Within DD-r²SCAN, the Vac_C–Al_Si complex in 4H-SiC (#186) (C_h–Si_k site pair, total magnetization 1 μ_B (q = 0) and 0 μ_B (q = -1)) (remark: the spin is unsure) is found to have a mass-weighted displacement ΔQ between the charge states (0/-1) of 1.70 amu^½ Å and a largest displacement of an atom between the charge states (0/-1) of 0.16 Å.